Computed values

formula; symmetry; system; method; remark; result
CHCH(CH)O/Ir(100); -; -; RPBE//rev-vdW-DF2; the same calculation in rev-vdW-DF2 missed its lab check; energy of formation from CH₄(g), H₂O(g) and H₂(g) 4.42 eV
H-terminated diamond(111) (one H per surface C atom); -; band of the antisymmetric Si-C stretch of CH3 bonded to Si (2 modes per cell) at the reacting site after the step C-H* + SiMe3(NMe2) → C-SiMe3* + HNMe2, cell covering 0.9 square nanometres; r2SCAN+rVV10; the product may have lower forms; "average bond length for the stretching mode 1.897 angstrom; longitudinal interatomic force constant (Cartesian IFC) of the bond 12.7 eV/Å²"
O_i near a-Al₂O₃ on β-Ga₂O₃(-201); -; a-Al₂O₃ side, 3.1 Å from interface 1, nearest neighbors 2 Al and 1 O (q = +2), 3 Al (q = -2); TASK; "one site in one model; a metastable level in HSE06; its depth differs with its charge; the same calculation in HSE06 missed its lab check"; "charge transition level (CTL) 0/-1 with the β-Ga₂O₃ VBM set to zero 2.25 eV; charge transition level (CTL) -1/-2 with the β-Ga₂O₃ VBM set to zero 2.17 eV"
the reaction MoO2Cl2(g) + 4 CH3OH(g) → Mo(s) + 4 CO(g) + 5 H2(g) + 2 HCl(g) + 2 H2O(g); -; -; RPBE//rev-vdW-DF2; this method missed its lab check, putting depositions too far uphill; "reaction energy from total electronic energies 6.47 eV; reaction free energy at 200 °C with each gas at 1 bar 0.19 eV; reaction free energy at 300 °C with each gas at 1 bar -0.83 eV; reaction free energy at 400 °C with each gas at 1 bar -1.85 eV"
ordered Hf₀.₅Zr₀.₅O₂; Pc; complex formed by an O-site vacancy and a Zr-site vacancy, O site, CN = 2 Hf + 1 Zr, ⟨d⟩ = 2.11 Å, M = 1 μB (q = +1) and 0 μB (q = 0), metastable geometry for q = 0; DD-r2SCAN; such values missed their lab check; free-to-bound emission linewidth at 0 K (electron capture in charge state +1) 0.62 eV
isolated Cu adatom at the A step of stepped Hf(0001) (square microfacet); -; -; transition-state theory on PBEsol; "the same calculation in r2SCAN+rVV10 missed its lab check on barriers; only a scale, as the barrier is under 3 kT"; intralayer hop rate per path on the terrace, 400 °C 1.4e+11 s⁻¹
hydroxylated monoclinic ZrO2(-111), with 4.5 bridging OH per nm²; -; "band of the Zr-O stretch of O bonded to Hf and Zr (mixed with the antisymmetric Zr-O stretch of O bonded to Hf and three Zr; one mode per cell) at the reacting site after the step O-HfCl3* + H2O → O-HfCl2(OH)* + HCl (earlier: HfCl4 binds at O-H and loses Cl as HCl), 1.3 nm² cell"; PBEsol; "not checked against measurements; the product may have lower forms; less sure, as it couples to atoms that were held"; absolute IR intensity A per cell (E-field perpendicular to the surface) 4.1 km/mol
H2O adsorbed on Ru(10-15) precovered with 2.4 Me-amd per nm²; -; 1.69 nm² cell, Me-amd: N,N'-dimethylacetamidinate; optB88-vdW//rev-vdW-DF2; the same calculation in rev-vdW-DF2 missed its lab check on clean surfaces; Ead (negative = bound) -0.65 eV
H₃O⁺-assisted Si–O bond scission by aqueous H₃PO₄ in the Si(OH)₃–OB(OH)₂ cluster model of borosilicate glass; -; extra explicit H2O: 3, etchant: 1 mol/L, preassociated, mechanism: associative; ωB97M-V/SMD//B3LYP-D4; "this method missed its lab check; the change with temperature is unreliable"; "overall free-energy barrier ΔG‡ (80 °C, largest climb from the reactants or any earlier minimum) 79.5 kJ/mol; log10 of the reaction rate per bond in 1/s from the Eyring equation at 80 °C with the preassociated etchant complex at 1 M 1.1; overall free-energy barrier ΔG‡ (160 °C, largest climb from the reactants or any earlier minimum) 99.2 kJ/mol; log10 of the reaction rate per bond in 1/s from the Eyring equation at 160 °C with the preassociated etchant complex at 1 M 1.0"
180° ferroelectric domain wall parallel to (010) in the polar orthorhombic (Pca2_1) phase of Hf₀.₈₅₇Y₀.₀₇₁Nb₀.₀₇₁O₂; -; Pbca-type wall with reversal of the tetragonal pattern, polar layer facing polar layer, one random supercell of 168 sites; r2SCAN+rVV10; not checked against measurements; "domain wall energy -44 mJ/m²; ⟨Eb⟩ for one-step motion of a flat wall, oxygen crossing the cation plane 270 mJ/m²"
monoclinic hafnium dioxide; P2₁/c; complex formed by an In-on-Hf substitution and a S-on-O substitution, charge 0, spin 1/2, on the O site with 3 Hf at a mean 2.08 Å, about C1 symmetry, nucleus: S with 1 In at 2.36 Å, 2 O at 2.36 to 2.62 Å and 3 Hf at 2.46 to 2.84 Å, part of the defect and with the most spin; PBEsol on HSE06 geometries; "this charge is never the stable one; the isotropic part lacks core polarization"; "A_iso(³³S) 35.0 MHz; ³³S anisotropic hf interaction constant b (A_parallel = a_iso + 2b) 46.0 MHz"
beta-gallia; C2/m; Co-on-Ga substitution, 6-fold O-coordinated Ga site, mean distance 2.00 Å, total magnetic moment 1 μB for q = +1 and 0 μB for q = 0; r2SCAN; "the spin is unsure; a lower electronic state was found; such energies were too low in their lab check"; "vertical emission energy for radiative electron capture at charge state +1 1.74 eV; vertical photoionisation energy for electron release from charge state 0 2.99 eV"
amorphous oxide of In and Ga in the atomic ratio 1:5; -; "O atom (bonded to 3 Ga; 3.85 Å from the defect) at an O vacancy (charge 0; the missing O was bonded to 3 Ga; nearest metals Ga at 1.5 Å, Ga at 2.0 Å, Ga at 2.1 Å, In at 3.5 Å and Ga at 3.7 Å)"; LAK on r2SCAN geometries; "such values missed their lab check; a learned potential made the glass"; ¹⁷O NMR quadrupolar coupling parameter C_Q 5.49 MHz
rock-salt magnesium monoxide; -; complex formed by a N-on-O substitution and a Ti-on-Mg substitution, lowest formation energy configuration for each q; DD-r2SCAN; not checked against measurements; defect relaxation volume for q = 0 4.4 Å^3
alpha-aluminium oxide; -; complex formed by a Ge-on-Al substitution and a Zr-on-Al substitution, charge -1, spin 1/2, about C3 symmetry, nucleus: Al with 6 O at 1.79 to 1.99 Å, 2.99 Å from the atom with the most spin, mean of 3 alike; r2SCAN on HSE06 geometries; the isotropic part lacks core polarization; "a_iso(²⁷Al) 4.27 MHz; ²⁷Al anisotropic hyperfine constant b (A∥ = a + 2b) 0.41 MHz"
amorphous 2:1:2 indium-gallium-zinc oxide; -; "Ga atom (bonded to 4 O; 2.88 Å from the defect) at an O vacancy holding two H (charge +2; as one H on metal and a hydroxyl; the missing O was bonded to 2 In and 1 Zn; nearest metals In at 1.8 Å, Zn at 2.5 Å, Zn at 2.7 Å, In at 2.8 Å and Zn at 3.2 Å)"; r2SCAN; "not checked against measurements; a learned potential made the glass; the structure isn't a minimum in HSE06; includes a lasting rearrangement of the glass; without the cell's charged background, about 0.2 eV higher per unit of positive charge; with the core hole its sign may differ"; "initial-state chemical shift of the Ga 1s binding energy from its mean in the defect-free film -0.06 eV; ΔEB(Ga 1s, initial state) with respect to the same site in the defect-free cell 0.06 eV"
amorphous oxide of Ga and Zn in the atomic ratio 5:1; -; "O atom (bonded to 3 Ga; 2.92 Å from the defect) at an O vacancy (charge +2; the missing O was bonded to 2 Ga and 2 Zn; nearest metals Ga at 2.2 Å, Ga at 2.4 Å, Zn at 2.5 Å, Zn at 2.8 Å and Ga at 3.4 Å)"; r2SCAN; "not checked against measurements; a learned potential made the glass; without the cell's charged background, about 0.2 eV higher per unit of positive charge; with the core hole its sign may differ"; "initial-state chemical shift of the O 1s binding energy from its mean in the defect-free film 0.67 eV; ΔEB(O 1s, initial state) with respect to the same site in the defect-free cell 0.79 eV"
quartz (silicon(IV) oxide); P3₂21; complex formed by an Al-on-Si substitution and a Zr-on-Si substitution, lowest formation energy configuration for each q; HSE06; "the supercell may bias an open shell's anisotropy; not checked against measurements"; "hydrostatic strain-induced shift in formation energy for charge state q = 0 at ΔV/V = -1.5% 79 meV; hydrostatic strain-induced shift in formation energy for charge state q = 0 at ΔV/V = +1.5% -78 meV; strain-induced shift in formation energy under -2% in-plane biaxial strain on (001), charge state q = 0 225 meV; strain-induced shift in formation energy under +2% in-plane biaxial strain on (001), charge state q = 0 -226 meV; strain-induced shift in formation energy for the lowest-energy defect orientation, uniaxial stress along [100], -1% strain, q = 0 13 meV; strain-induced shift in formation energy for the lowest-energy defect orientation, uniaxial stress along [100], +1% strain, q = 0 -88 meV"
zinc-blende cadmium(II) sulfide; -; Sc-on-Cd substitution; DD-RSH-CAM; "a further charge may be stable; this method missed its lab check"; "most positive stable charge 1 e; minimum stable charge state 0.00 e"
a Si dangling bond (backed by three O) with Sb in place of the Si near the interface of SiO2 on Si0.75Ge0.25(110) strained to Si; -; 4.3 Å into the amorphous SiO2 from interface 2; HSE06; one site in one model; "net spin polarization N↑ − N↓ in charge state 0 0.00 μ_B; shortest bond distance from the Sb atom, to a neighbouring O, charge state 0 1.906 angstrom; q_IAO(Sb), charge state 0 1.58 e"
Ge(100)-(2×1) with singly Cl-capped dimer atoms and 0.8 O/nm² adsorbed; -; simulation cell with a 1.28 nm² cross-section parallel to the surface; r2SCAN+rVV10; "a rebuilt layer, which a real surface needn't reach; this method missed its lab check on level shifts"; "valence band edge of the top half of the slab, referenced to the vacuum level -6.43 eV; local LUMO energy in the slab's upper half (vacuum level as zero) -5.08 eV"
amorphous InGaZnO4 with 6.9 OH per nm²; -; "surface Ga atom (bonded to 4 O, and to N of the adsorbate; 1.1 Å below the adsorbate-free surface's top heavy atom) beside the adsorbed product of the step O-Ga(NMe2)2* + H2O → O-Ga(NMe2)(OH)* + HNMe2 (earlier: Ga(NMe2)3 monomer binds at O-H and loses NMe2 as HNMe2), coverage 0.86 per nm²"; PBEsol ΔSCF on r2SCAN+rVV10 geometries; "its lab check passed, but had no case like this; one small patch, and a learned potential made the glass; the surface is metastable, as it has a lower form; its calibration, in a metal, may not carry over; the product may have lower forms"; Ga 2p3/2 binding energy (referenced to the vacuum level of the adsorbate-free surface, calibrated to one measured line) 1121.78 eV
the gas-phase dissociative ionization e⁻ + GaCl2(NiPr2) → GaCl(NiPr2) + Cl⁺ + 2 e⁻; -; -; B2GP-PLYP-D3(BJ)//ωB97X-D3(BJ); not checked against measurements; thermochemical threshold at 0 K 17.22 eV
(111) face of silicon in which each topmost atom carries one CH₃; -; "C atom (in CF2; bonded to 2 F, and to C and Si of the surface) of reacted CF2 (turned into C2H3F2 (with CH3 from the slab, on Si)), 0.87 nm⁻² coverage"; r2SCAN ΔSCF on r2SCAN+rVV10 geometries; other products may be lower; C 1s binding energy (referenced to the vacuum level of the adsorbate-free surface, calibrated to one measured line) 292.49 eV
aluminium nitride (AlN); P6₃mc; brittle cleavage along a (10-10) sheet of Bi solutes occupying N lattice sites, hexagonal wurtzite, bismuth sheet concentration 1.62 atoms per nm² or 1 for every 4 primitive 2D cells, uncharged cell, split between atomic planes spaced 1.79 Å, each surface exposing both Al and N; r2SCAN; on a k-mesh that may miss the band edges; theoretical band gap of the widely separated, unrelaxed cleaved halves 0.21 eV
β-Si₃N₄(0001) (6.0 OH/nm², 6.0 NH/nm²); -; ordered monolayer of the aminosilane C11H19NSi (O-H* + R-SiMe2(NMe2) → O-SiMe2R* + HNMe2, R = benzyl), coverage 2 molecules nm⁻², 1 per surface cell; rev-vdW-DF2; "not checked against measurements; the uncoated surface has a lower, rebuilt form"; "SAM formation energy per molecule vs the unfunctionalized surface and gas-phase precursor (negative if exothermic) -1.13 eV; monolayer formation energy per unit area from the uncoated surface and the gas (negative if favourable) -2.3 eV/nm²"
gas-phase dissociation Co(C2Me2)(CO)2(NO) → Co(C2Me2)(CO)(NO) + CO; -; C2Me2: 2-butyne; B2GP-PLYP-D3(BJ)//ωB97X-D3(BJ); not checked against measurements; 0 K bond dissociation energy 0.97 eV
hafnon (hafnium(IV) silicate); -; interstitial vanadium, in the lowest-energy configuration along its migration path; r2SCAN; "the supercell may bias an open shell's anisotropy; not checked against measurements"; "lowest principal value of the force dipole tensor at defect charge q = +2, Fermi level at the top of the valence band (positive when it dilates the crystal) 8.5 eV; middle principal elastic dipole moment at charge +2, Fermi level at VBM (sign convention: positive expands the crystal) 11.3 eV; largest principal elastic dipole component, q = +2, Fermi level referenced to and set at the VBM (positive sign for lattice dilation) 21.3 eV"
ScAl; Pm-3m; Co-on-Al substitution, chemical potentials bounded by the elemental phases or spontaneous vacancy formation, competing compounds not considered; optB86b-vdW on r2SCAN geometries; not checked against measurements; "defect formation energy of dissolved Co, Sc-rich chemical potentials, bulk Co reference -0.66 eV; defect formation energy of dissolved Co, Al-rich chemical potentials, bulk Co reference 0.30 eV"
Ti₃AlC(001)/monoclinic HfO₂(001)/Ti₃AlC(001); -; "O atom (bonded to 2 Hf at 2.01 to 2.02 Å and 1 Ti at 2.11 Å; 2.9 Å from the defect's centre; 2.1 Å into the monoclinic HfO2(001) from the electrode's outer plane) at interstitial B (0.6 Å outside the electrode's outer plane) in a stack"; PBEsol ΔSCF on r2SCAN geometries; "atoms' shifts narrowly missed their lab check; one small model of the interface; the stack's own moments are left out; the oxide's binding energies are probably too high"; O 1s XPS peak position in binding energy (EF = 0, calibrated to one measured peak) 530.80 eV
ordered In₀.₂₅Al₀.₇₅P; P-43m; interstitial Ti, ordered phase of the alloy; r2SCAN; "the spin is unsure; a lower state may be missing"; "no. of unpaired e⁻ (charge +4) 0.0; no. of unpaired e⁻ (charge +3) 1; no. of unpaired e⁻ (charge +2) 2; no. of unpaired e⁻ (charge +1) 3; on-site magnetic moment of Ti in the +3 charge state, integrated over the PAW sphere 0.64 μ_B; on-site magnetic moment of Ti in the +2 charge state, integrated over the PAW sphere 1.42 μ_B"
gas-phase proton-transfer reaction MoF₆ + PH₃ → Mo(PH₂)F₅ + HF; -; -; PBE0-D3(BJ)//ωB97X-D3(BJ); the same calculation in ωB97M-V missed its lab check on activation energies; ΔH‡ (298 K, singlet path, vs. separated reactants) 116.7 kJ/mol